DFT results

zinc-blende gallium(III) arsenide (F$\bar{4}$3m, #216), Cr$_{\mathrm{Ga}}$ center, charge 0, spin 3/2, about C3v symmetry, nucleus: As with 4 Ga at 2.45 Å, 6.14 Å from the atom with the most spin, mean of 3 alike by DD-PBE0 on HSE06 geometries (remark: the isotropic part lacks core polarization) -> A$_{iso}$(⁷⁵As) 9.64 MHz, axial hyperfine interaction parameter b for ⁷⁵As (where A∥ = a + 2b) 0.34 MHz